Formula; System; Theory; Remark; Result
free pair of neutral helium and tantalum atoms; lowest electronic state found; scalar-relativistic r2SCAN; -; "ε_HOMO(R = 0.35 Å) -4.11 eV; ε_HOMO(R = 0.4 Å) -3.80 eV; ε_HOMO(R = 0.45 Å) -4.99 eV; ε_HOMO(R = 0.5 Å) -5.03 eV; ε_HOMO(R = 0.6 Å) -4.71 eV; ε_HOMO(R = 0.7 Å) -4.40 eV"
adsorbed HF on hydroxylated hexagonal-phase La₂O₃(0001) with a hydroxyl density of 10.0 OH nm⁻²; coverage 0.83 per nm², intact; rev-vdW-DF2//r2SCAN+rVV10; "not checked against measurements; one of several forms of this termination; the surface is metastable, as it has a lower form; at best metastable, as a reacted form is lower in r2SCAN+rVV10"; binding energy to the surface (negative if bound) -1.01 eV